| compound | space group | case | theory | remark | result |
|---|---|---|---|---|---|
| 2×1-reconstructed Si0.5Ge0.5(100) surface, one F per dimer atom | - | etch step (*Ge)2(*GeF)SiF + F(g) → (*Ge)2SiF2 + *GeF• (F• breaking the Si-Ge dimer bond, from the Si side), reactant-state bonds at one Si centre: r(Si–F) = 1.59 Å, r(Si–Ge) = 2.38/2.39/2.46 Å, cell area = 1.22 nm² | HSE06-D3(BJ)//r2SCAN+rVV10 | not checked against measurements; one random arrangement of the alloy | reaction energy referenced to the separated reactants -4.20 eV |
| N-Ga3 dangling bond near the polar GaN/SiO2 interfaces | - | 0.8 Å into the GaN from interface 2, the N face, (000-1), of GaN against SiO2, total charge 0, reaction: N• + H2 → N-H + H | HSE06 | one path at one site in one model; the reactants have a lower arrangement; not checked against measurements | IS energy referenced to the separated reactants, neutral dangling bond and gas-phase H2 0.66 eV |
| Al(N(CH3)2)2F surface species on the Al-terminated (100) facet of RuAl | - | - | RPBE//rev-vdW-DF2 | the same calculation in rev-vdW-DF2 missed its lab check | E_ads (negative if bound) -1.93 eV; formation energy referenced to solid Al and gas-phase CH4, NH3, HF and H2 1.05 eV |
| the reaction Ir(Me-amd)(CO)2* → Ir(Me-amd)(CO)* + CO* on Si-terminated IrSi(011) (axes b < a < c) | - | Me-amd: N,N'-dimethylacetamidinate | harmonic transition-state theory on rev-vdW-DF2 | this method missed its lab check on barriers | log10(k_1/s⁻¹), forward step, T = 200 °C 6.8; log10(k_1/s⁻¹), forward step, T = 300 °C 8.0; log10(k_1/s⁻¹), forward step, T = 400 °C 8.8; log10 k_b (s⁻¹ per site, unit coverages) at 300 °C 4.3; log10 of the reactive uptake coefficient per gas-surface collision at T = 300 °C 0.0 |
| Na adatom on a freestanding 2H-MoSe2 monolayer | - | - | r2SCAN+rVV10 + SOC | depends on the cell's size; a carrier spreads over the cell; such values missed their lab check | transition level ε(0/+) measured from the VBM 1.12 eV; transition level ε(0/+) measured down from the CBM 0.35 eV; (+1/0) transition level referenced to vacuum -4.37 eV |
| Si3≡C• dangling bond near the SiO2/4H-SiC polar-face interfaces, model 3 | - | depth 0.9 Å in the 4H-SiC, SiO2 on C-face (000-1), interface 2 | HSE06 | one site in one model | total spin magnetization in charge state 0 1 μ_B; distance from the C atom to its nearest bonded neighbor, Si, in the 0 charge state 1.846 Å; intrinsic atomic orbital charge, C atom, q = 0 -0.82 e; largest local magnetic moment by Hirshfeld analysis, on C, charge state 0 0.61 μ_B |
| gaseous OsOF2⁻ | - | doublet, anion of: difluorooxoosmium | B2GP-PLYP-D3(BJ)//ωB97X-D3(BJ) | - | electronic energy difference E(quartet) − E(doublet) 0.43 eV |
| substitutional defect Ni_Hf in an unsupported 1T-HfS2 sheet one monolayer thick | - | - | dielectric-dependent range-separated hybrid r2SCAN | the defect holds the carrier little better than the perfect sheet does; a charge is only barely stable; such values missed their lab check | transition level ε(+/2+) measured from the VBM 0.19 eV; transition level ε(+/2+) measured down from the CBM 2.87 eV; (+2/+1) transition level referenced to vacuum -7.31 eV |
| CCHCHC + O → CCHCC + OH reaction with all species adsorbed on Mo(110) | - | - | RPBE//rev-vdW-DF2 | not checked against measurements | ΔE_rxn (species adsorbed separately) 1.18 eV |
| co-substituted orthorhombic HfO2 (space group Pbcn, No. 60) with cation-site occupancies of 6.25% Al and 6.25% Sc and 3.12% of the O sublattice unoccupied to balance the charge | - | unstressed, disorder represented by a single Hf28Al2Sc2O62 quasirandom cell | HSE06 on r2SCAN+rVV10 geometries | not checked against measurements | E − E_Pca2_1 -7.4 meV per formula unit |
| O vacancy with 2 neighboring O replaced by 2 N, near the a-Al2O3/a-InGaZnO4 interface | - | within non-crystalline InGaZnO4, 0.7 Å from interface no. 2 | r2SCAN | one site in one model; the glass itself may hold the carrier; the defect moves or rebonds away from this site; includes a wider rearrangement of the stack; an unsure charge correction; the same calculation in HSE06 missed its lab check | (+4/+1) charge transition level above the VBM of amorphous InGaZnO4 1.20 eV; (+4/0) charge transition level above the VBM of amorphous InGaZnO4 1.21 eV |
| self-trapped-hole peroxide state (q = +2) in low-density amorphous InGaZnO4 (ρ = 4.75 g/cm³) | - | charge +2, as a peroxide ion, with O bonded to Zn at 1.94 Å, In at 2.20 Å, and O bonded to In at 2.08 Å, In at 2.25 Å | r2SCAN | a learned potential made the glass; the holes would rather be in the valence band | oxygen–oxygen bond length 1.484 Å; ω_max of the defect (harmonic, host fixed) 869 cm-1; avg. Bader charge per atom of that O -0.69 e |
| low quartz (silicon dioxide) | - | point defect Se_O, spin-polarized, total moment 1 μB at charge state +1 and 0 μB at charge state 0 | HISS + one-dimensional multiphonon theory with HSE06 coupling | such values missed their lab check badly, and real capture can be far faster | σ_p (direct multiphonon, 300 K, q = 0) 3.3e-21 cm² |
| Cu (111), bare | - | reaction [C6H6N]* + CoCp2 → C5H5* + [C6H6N]Co(C5H5) (CoCp2 = bis(cyclopentadienyl)cobalt) at a full inhibitor layer of aniline (bound by aniline → C6H6N* + ½ H2; 5.4 per nm²), less one molecule per cell,, 1.48 nm² surface unit cell, gas-phase pressure of 10 Pa | transition-state theory on rev-vdW-DF2//r2SCAN+rVV10 | not checked against measurements; a lower path may exist; an inhibitor lifts off the surface, over an unknown barrier; from a constrained structure, not a true saddle; the final products' energy is unknown; with estimated vibrations | log10(net TOF / s⁻¹) at 150 °C, without competing reactions -43.7; log10(net TOF / s⁻¹) at 250 °C, without competing reactions -35.6; log10(net TOF / s⁻¹) at 350 °C, without competing reactions -30.1 |
| MgAl2 | I41/amd | - | RPBE | not checked against measurements | electron-phonon coupling parameter 0.499; transport e-ph coupling strength in the a direction, λ_tr,a 0.439; transport EPC constant λ_tr (c axis) 0.446; logarithmic average phonon frequency ω_log 20.3 meV |
| zinc-blende silicon carbide | - | point defect Sn_C, neutral point defects, number density 1·10²⁰ cm⁻³ | HSE06 (partly with r2SCAN force constants) + T-matrix and Boltzmann transport | the same calculation in r2SCAN missed its lab check; may not be converged in the phonon mesh | lattice thermal conductivity at 300 K with defect scattering from the mass difference only 199 W/m·K; LTC at 300 K with the defect modelled solely by changes in interatomic force constants 307 W/m·K |
| S replacing Sc at the coincidence heterointerface of Al3Sc(111) and the Ti-terminated (111) face of TiN | - | 0.87 nm² of interface per solute atom, surface cell ratio 1:4, relative rotation 0°, residual TiN strain -3.4% / -3.4% | r2SCAN | not checked against measurements; an idealized interface, with no sites tried inside the TiN; the conductor would break within itself first | surface segregation energy of a substitutional solute from bulk Al3Sc onto the Al3Sc fracture surface (< 0 when bound) -2.15 eV |
| NiF2(110) | - | reaction Ni* + 2 F* + SiCl4(g) → Ni vacancy + NiFCl(g) + SiFCl3(g) at a top Ni atom (originally bonded to 5 F), 1.20 nm² cell | r2SCAN+rVV10 | this method missed its lab check on which materials etch | overall reaction energy per atom removed 4.53 eV |
| gaseous Al(NEt2)2⁺ | - | singlet, cation of: bis(diethylamido)aluminium | ωB97X-D3(BJ) | - | zero-point vibrational energy (ZPVE) 7.609 eV |
| *H2O → *OH + *H on t-MoSi2(112) (tetragonal phase, Si-terminated) | - | - | r2SCAN+rVV10//rev-vdW-DF2 | the same calculation in rev-vdW-DF2 missed its lab check | activation energy from the adsorbed reactant 0.43 eV; transition-state energy relative to the gas-phase reactant -0.13 eV |
| polar orthorhombic (Pca21) HfO2 with Be on 3.12% of the cation sites and compensating vacancies on 1.56% of the O sites | - | (001) growth plane, 0% biaxial strain, disorder represented by a single quasi-random Hf31BeO63 supercell | r2SCAN+rVV10 | - | average volume per cation 33.13 Å3; mean anion polar displacement (fluorite reference) 0.266 Å; average biaxial film stress σ_f (compressive negative) 0.0 GPa |
| amorphous Si3N4 with 4.3 NH2 and 4.3 NH per nm² | - | reaction [CO2]H* + RuO4 → [CO2]ORuO2(OH)* at a full inhibitor layer of HCOOH (bound by HCOOH + NH2* → CHO2* + NH3; 4.3 per nm²), 1.16 nm² cell | r2SCAN+rVV10 | one patch of a glass that a learned potential made; the slab has a lower form | q_B(reacting C, TS) from Bader charge analysis 1.68 e; q_B(reacting H, TS) from Bader charge analysis 0.33 e |
| CH3CH2NHCH3* dissociation to CH3CHNHCH3* + H* at the (0001) surface of ruthenium | - | - | r2SCAN+rVV10//rev-vdW-DF2 | the same calculation in rev-vdW-DF2 missed its lab check | activation energy from the adsorbed reactant 0.57 eV; transition-state energy relative to the gas-phase reactant -1.06 eV |
| a-Al2O3 with an OH site density of 7.2 sites/nm² | - | Mo(CO)6 adsorbed on a full inhibitor layer of pivalic acid (bound by tBuCOOH + OH* → C5H9O2* + H2O; 3.6 per nm²), 1.11 nm² supercell | transition-state theory on optB88-vdW//r2SCAN+rVV10 | not checked against measurements; one patch of a glass that a learned potential made; the slab has a lower form; with estimated vibrations | log10 of the rate coefficient for molecular desorption in s⁻¹ at 150 °C 11.8; log10 of the rate coefficient for molecular desorption in s⁻¹ at 250 °C 12.7 |